Calculations on H2O* + Cl* → HCl* + OH* on Ru(0001) predosed to 5.9 Cl per nm² (1.02 nm² cell) with optB88-vdW//rev-vdW-DF2 (remark: the same calculation in rev-vdW-DF2 missed its lab check on clean surfaces' barriers; the clean surface's value is doubtful) yield a ΔEa,app (covered − clean), with gas-phase reference states of 0.31 eV.